Calculated properties

formula  space group  case  method  remark  result
Fe3Co2Ni  P3m1  (11-20) slab, film thickness 3.7 Å  MEAM (force field)  not the ground state  surface energy 2.24 J/m²
Zr3TiO8  Cmmm  (100) slab, film thickness 10.1 Å  SG4  doubtful: it includes the strain energy of another functional's geometry  surface energy 0.98 J/m²
Hf3RuZn2  P4/mmm  (110) surface, 9.1 Å film  HSE06  doubtful: it includes the strain energy of another functional's geometry  surface energy 1.96 J/m²
ZnSnAsSb  Cc  (010) surface, 8.6 Å film  LDA  -  electron affinity 4.48 eV
YAuBi2  C2/m  neutral vacancy on the Au sublattice (VAu), 32-site supercell, all Δμ = 0 relative to the elemental phases  PET-MAD-S 1.6 (machine-learned potential)  -  defect formation energy 0.25 eV
MgLaRhSi2  I-4m2  (100) slab, film thickness 6.2 Å  r2SCAN+SOC  doubtful: it includes the strain energy of another functional's geometry  surface energy 1.51 J/m²
RhPd3  I4/mmm  (100) slab, film thickness 7.7 Å  PET-OMat-S (machine-learned potential)  -  surface energy 1.67 J/m²
Sc4PN3  Pm-3m  -  PET-OMat-S (machine-learned potential)  -  elastic Debye temperature 700.8 K
Na3GaF6  R-3  neutral F self-interstitial (F_{i}), calculated in a cell of 30 atoms  r2SCAN+rVV10  -  net spin moment of the cell 1 μB; largest spin moment on one atom 0.614 μB
Ba2SnGe  Amm2  (010) slab, film thickness 5.2 Å  r2SCAN  -  surface energy 0.60 J/m²
Rh2ZnSn4  R-3m  (10-11) slab, film thickness 3.7 Å  HSE12s  -  calculated band gap 0.00 eV
MgCdO2  I-42d  neutral O vacancy, 32-atom cell, from the pure elements  PBEsol  -  defect formation energy 3.61 eV
Y2ZnIn  P4/mmm  (110) slab, film thickness 5.1 Å  r2SCAN  -  mean distance to the nearest neighbour 3.065 Å; distance between the film's outermost nuclei 2.819 Å; shortest distance between two atoms 3.009 Å
YNi4ZnSn2  R-3m  -  PBEsol  -  density of states within about 0.2 eV of the Fermi level 0.577 states/eV per atom; shear modulus (Hill average) 41.33 GPa; Young's modulus (Hill average) 111.2 GPa; elastic constant C11 209.1 GPa; elastic constant C12 124.1 GPa; elastic constant C13 83.64 GPa
Nb6CP2  C2/m  -  PBEsol  -  density of states within about 0.2 eV of the Fermi level 0.455 states/eV per atom; shear modulus (Hill average) 110.9 GPa; Young's modulus (Hill average) 285.7 GPa; Poisson's ratio (Hill average) 0.288; longitudinal speed of sound in a polycrystal 6.890 km/s; transverse speed of sound in a polycrystal 3.758 km/s
HfIr4Al3  P4/mmm  -  r2SCAN  -  density of states within about 0.4 eV of the Fermi level 0.261 states/eV per atom
Sr2CoGe2O7  P-421m  Cu at the Co position (CuCo), 1 of 4 replaced  DD-r2SCANH  -  calculated gap between filled and empty levels 2.847 eV; net spin moment of the cell 10 μB; largest spin moment on one atom 2.603 μB
HfRuNiSi2  I-4m2  -  MACE-MPA-0 (machine-learned potential)  -  elastic constant C44 72.68 GPa; Poisson's ratio (Hill average) 0.328; longitudinal speed of sound in a polycrystal 5.720 km/s; transverse speed of sound in a polycrystal 2.893 km/s; elastic Debye temperature 394.7 K
In6P2As3Sb  Pmm2  neutral vacancy on the In sublattice (VIn) (site 2 of 4), 24-site supercell, all Δμ = 0 relative to the elemental phases  LDA  doubtful  defect formation energy 3.65 eV
LuScCl4Br2  C2  -  rev-vdW-DF2  -  shear modulus (Hill average) 8.02 GPa; Young's modulus (Hill average) 20.64 GPa; highest zone-centre vibration of the computed cell 301.5 cm⁻¹; energy of mixing from ScCl2Br and LuCl2Br in the C2/m structure 1.502 meV/atom; Poisson's ratio (Hill average) 0.287
WV3Se8  Cm  -  HSE06+D3(BJ)  -  net moment 0.25 μB per atom
Ta3WMn2  P4/mmm  -  MACE-MPA-0 (machine-learned potential)  without LO-TO splitting  top optical phonon 256 cm⁻¹
hexagonal La2O3  P-3m1  Sc at the La position (ScLa), 1 of 18 replaced  BLYP  -  substitution energy 0.11 eV
CdIn4Sb4Se  Cm  neutral Ar interstitial (Ar_{i}), calculated in a cell of 30 atoms  PBEsol  -  largest shift of a host atom 1.684 Å
TiMnO4  Cccm  neutral Mn vacancy, 36-atom cell  PBEsol  -  net spin moment of the cell 11 μB; largest spin moment on one atom 2.362 μB
PdNi3  R-3m  (11-20) slab, film thickness 5.1 Å  vdW-DF2  -  density of states within about 0.2 eV of the Fermi level 1.775 states/eV per atom; spin polarisation near the Fermi level -79.58 %; largest spin moment on one atom 0.785 μB
La5Ga2Sn  I4/mcm  neutral Sn on the La site (SnLa) (6-fold site), calculated in a cell of 32 atoms  PBEsol  -  density of states within about 0.4 eV of the Fermi level 0.992 states/eV per atom
YScCu2O4  P-3m1  Zn at the Cu position (ZnCu), 1 of 8 replaced  B1WC  -  calculated widest gap near the Fermi level 2.107 eV; net spin moment of the cell 1 μB; largest spin moment on one atom 0.186 μB
MnAuAg  I4mm  (100) slab, film thickness 5.0 Å  HSE06  -  density of states within about 0.2 eV of the Fermi level 0.316 states/eV per atom; spin polarisation near the Fermi level -23.70 %; largest spin moment on one atom 4.592 μB
Ti3Ge  Cmcm  -  LDA (VWN)  -  density of states within about 0.4 eV of the Fermi level 1.146 states/eV per atom
RuPSe  P21/c  -  PET-OMAD-S (machine-learned potential)  -  energy of formation -0.54 eV per atom
Ba2AgGa4Ge3  C222  Tl at the Ga position (TlGa) (site 1 of 3), 1 of 12 replaced  r2SCAN+D3(BJ)  -  density of states within about 0.4 eV of the Fermi level 0.325 states/eV per atom